With r2SCAN+rVV10//PBE0-D3(BJ), we obtain for the gas-phase reaction C2H4 → CH2CH + H a reaction enthalpy at 298 K of 439.2 kJ/mol.
With ωB97M-V//PBE0-D3(BJ), we obtain for the gas-phase reaction InH2(OMe) → InH3 + HCHO (remark: not checked against measurements) a reaction enthalpy at 298 K of 118.5 kJ/mol, a Gibbs energy of reaction at 298 K and 1 bar of 80 kJ/mol, a Gibbs energy of reaction at 500 K and 1 bar of 53 kJ/mol and a Gibbs energy of reaction at 700 K and 1 bar of 26 kJ/mol.